Calculated properties

Q: What does ωB97M-V//ωB97X-D3(BJ) give for the NiO⁻ + F dissociation channel of isolated NiOF⁻ (remark: not checked against measurements; a ground state's spin is unsure)?
A: The dissociation energy at 0 K is 6.30 eV.

Q: What does ωB97M-V//ωB97X-D3(BJ) give for the dissociation of RhH(CO)₃⁻ into Rh(CO)₃ and H⁻ in the gas phase (remark: not checked against measurements)?
A: The dissociation energy at 0 K is 3.30 eV.

Task: estimate the ωB97M-V//ωB97X-D3(BJ) result for the gas-phase dissociation nPrOH⁺ → CH2CH2OH⁺ (rearranged) + CH3 (parent molecule: 1-propanol) (remark: not checked against measurements).
Answer: dissociation energy at 0 K 0.35 eV

Task: estimate the ωB97M-V//ωB97X-D3(BJ) result for the gas-phase dissociation MoO2(OEt)⁻ → MoO2 + OEt⁻ (remark: not checked against measurements).
Answer: dissociation energy at 0 K 4.75 eV

Q: What does ωB97M-V//ωB97X-D3(BJ) give for the gas-phase dissociation RhCl⁻ → Rh⁻ + Cl (remark: not checked against measurements; unsure, as CCSD(T) disagrees; spin-contaminated; an atom's spin-orbit lowering may be too small)?
A: The dissociation energy at 0 K is 4.24 eV.

Task: estimate the ωB97M-V//ωB97X-D3(BJ) result for the gas-phase dissociation Sn(allyl)Me3⁻ → Sn(allyl)Me2⁻ + CH3 (remark: not checked against measurements; the ion is at best metastable).
Answer: dissociation energy at 0 K 0.67 eV

Q: What does ωB97M-V//ωB97X-D3(BJ) give for the gas-phase dissociation Si(iPr)F2⁻ → Si(iPr)F + F⁻ (remark: not checked against measurements)?
A: The dissociation energy at 0 K is 3.52 eV.

Q: What does ωB97M-V//ωB97X-D3(BJ) give for the gas-phase dissociation Hacnac⁻ → acnac + H⁻ (parent molecule: 4-methylamino-3-penten-2-one, acnac: the neutral radical of the 4-methylamino-3-penten-2-onato ligand) (remark: not checked against measurements; more diffuse functions might bind the anion more; the ion is at best metastable; a dipole-bound anion wouldn't show in this basis)?
A: The dissociation energy at 0 K is 2.87 eV.

Q: What does ωB97M-V//ωB97X-D3(BJ) give for the gas-phase dissociation Rh(SiH3)(CO)⁺ → Rh(CO)⁺ + SiH3 (remark: not checked against measurements; unsure, as CCSD(T) disagrees)?
A: The dissociation energy at 0 K is 2.77 eV.

Q: What does ωB97M-V//ωB97X-D3(BJ) give for the gas-phase dissociation BH(OiPr)⁻ → BH⁻ + OiPr (remark: not checked against measurements)?
A: The dissociation energy at 0 K is 5.12 eV.

Q: What does ωB97M-V//ωB97X-D3(BJ) give for the gas-phase dissociation Nb(OEt)2⁺ → Nb(OEt) + OEt⁺ (rearranged) (remark: not checked against measurements)?
A: The dissociation energy at 0 K is 4.90 eV.

Q: What does ωB97M-V//ωB97X-D3(BJ) give for the gas-phase dissociation ZnCl(hfac)⁻ → Zn(hfac)⁻ + Cl (hfac: hexafluoroacetylacetonato) (remark: not checked against measurements)?
A: The dissociation energy at 0 K is 4.29 eV.

Task: estimate the ωB97M-V//ωB97X-D3(BJ) result for the unimolecular decomposition of AlI⁻ to Al and I⁻ in vacuum (remark: not checked against measurements).
Answer: dissociation energy at 0 K 1.12 eV

Task: estimate the ωB97M-V//ωB97X-D3(BJ) result for the gas-phase fragmentation of the rearranged SeBr₄⁺ cation to SeBr₃⁺ and atomic bromine (remark: not checked against measurements).
Answer: dissociation energy at 0 K 0.51 eV

Q: What does ωB97M-V//ωB97X-D3(BJ) give for formation of the H⁺ fragment ion from gaseous CHBr⁺ by neutral loss of CBr (remark: not checked against measurements)?
A: The dissociation energy at 0 K is 7.91 eV.

Task: estimate the ωB97M-V//ωB97X-D3(BJ) result for removal of one neutral fluorine atom from HfF₂⁺ in vacuum to leave HfF⁺ (remark: not checked against measurements; spin-contaminated).
Answer: dissociation energy at 0 K 6.08 eV